Calculated properties

formula & space group & case & functional & remark & result \\
\hline
monoclinic tungsten(VI) dichloride dioxide & #9 & two-dimensional crystal, 2L & r2SCAN+rVV10 & doubtful & directional harmonic mean hole mass ⟨1/mh*⟩⁻¹ 2.165 m₀ \\
trigonal GeBiTe3 & #162 & - & rMS-RPBEl & - & directional harmonic mean hole mass ⟨1/mh*⟩⁻¹ 0.362 m₀ \\
Ni6ZnCdO14 & R3 & - & GAM & doubtful & directional harmonic mean hole mass ⟨1/mh*⟩⁻¹ 7.492 m₀ \\
monoclinic Rb2Be8As5P & #10 & - & r²SCAN & - & directional harmonic mean hole mass ⟨1/mh*⟩⁻¹ 0.335 m₀; energy relative to the composition-weighted average of RbBe4P3 and RbBe4As3 in their R-3m forms 5.537 meV atom⁻¹ \\
tetragonal FrLiZnPo2 & #119 & - & r²SCAN & - & directional harmonic mean hole mass ⟨1/mh*⟩⁻¹ 0.302 m₀ \\
monoclinic ordered HfS1.75Se0.25 & #8 & - & r2SCAN+D3(BJ) & - & directional harmonic mean hole mass ⟨1/mh*⟩⁻¹ 0.775 m₀ \\
ZrW2O8 & P-3m1 & - & LDA & - & directional harmonic mean hole mass ⟨1/mh*⟩⁻¹ 4.609 m₀ \\
rhombohedral chromium disulfide & #160 & - & LAK & - & directional harmonic mean hole mass ⟨1/mh*⟩⁻¹ 1.489 m₀ \\
tetragonal CaMgMo2O8 & #89 & - & WC & doubtful & directional harmonic mean hole mass ⟨1/mh*⟩⁻¹ 1.818 m₀ \\
rhombohedral TaS2H & #160 & - & LDA & - & directional harmonic mean hole mass ⟨1/mh*⟩⁻¹ 0.847 m₀ \\
triclinic AgZnPSO3 & #1 & - & r²SCAN & doubtful & directional harmonic mean hole mass ⟨1/mh*⟩⁻¹ 2.303 m₀ \\
Na2Li2MgZnTe4 & Cm & - & LDA & - & directional harmonic mean hole mass ⟨1/mh*⟩⁻¹ 0.468 m₀ \\
monoclinic W4S6TeSe & #6 & - & r2SCAN+D3(BJ) & - & directional harmonic mean hole mass ⟨1/mh*⟩⁻¹ 0.768 m₀; polycrystalline shear modulus in the Voigt-Reuss-Hill approximation 40.73 GPa; isotropic Young's modulus in the Voigt–Reuss–Hill (VRH) scheme 98.74 GPa; energy relative to the composition-weighted average of W2S3Se and W2S3Te in their P2/m forms 2.680 meV atom⁻¹; Poisson's ratio from the Hill-averaged bulk and shear moduli 0.212 \\
cubic MgTiIrGa & #216 & - & PBEsol & - & directional harmonic mean hole mass ⟨1/mh*⟩⁻¹ 0.705 m₀; polycrystalline shear modulus in the Voigt-Reuss-Hill approximation 60.39 GPa; isotropic Young's modulus in the Voigt–Reuss–Hill (VRH) scheme 161.0 GPa; C11 189.8 GPa; C12 146.2 GPa \\
monoclinic Cd4MgS3Se2 & #8 & - & r²SCAN & - & directional harmonic mean hole mass ⟨1/mh*⟩⁻¹ 0.410 m₀ \\
LuH2Br & R-3m & - & r2SCAN+D4+SOC & - & directional harmonic mean hole mass ⟨1/mh*⟩⁻¹ 0.239 m₀ \\
orthorhombic BaPdSe2 & #63 & - & r²SCAN & doubtful & directional harmonic mean hole mass ⟨1/mh*⟩⁻¹ 1.361 m₀ \\
Bi2Ge2O7 & C2/m & - & r2SCAN+D3(BJ) & - & directional harmonic mean hole mass ⟨1/mh*⟩⁻¹ 1.483 m₀ \\
monoclinic SrCa5S6 & #12 & - & r²SCAN & - & directional harmonic mean hole mass ⟨1/mh*⟩⁻¹ 0.531 m₀ \\
monoclinic Na2Nb2Se3Te & #8 & - & PBEsol & - & directional harmonic mean hole mass ⟨1/mh*⟩⁻¹ 0.765 m₀ \\
monoclinic ordered MoSe0.5Te1.5 & #8 & - & LDA & - & directional harmonic mean hole mass ⟨1/mh*⟩⁻¹ 1.439 m₀ \\
monoclinic ScInAlN3 & #15 & - & PBEsol & doubtful & directional harmonic mean hole mass ⟨1/mh*⟩⁻¹ 0.592 m₀ \\
monoclinic SnPtS3Se & #8 & - & rVV10 & - & directional harmonic mean hole mass ⟨1/mh*⟩⁻¹ 0.521 m₀; polycrystalline shear modulus in the Voigt-Reuss-Hill approximation 23.47 GPa; isotropic Young's modulus in the Voigt–Reuss–Hill (VRH) scheme 59.18 GPa; Poisson's ratio from the Hill-averaged bulk and shear moduli 0.261 \\
monoclinic InGa5Se5S & #8 & two-dimensional crystal, 2L & LDA & - & directional harmonic mean hole mass ⟨1/mh*⟩⁻¹ 3.726 m₀ \\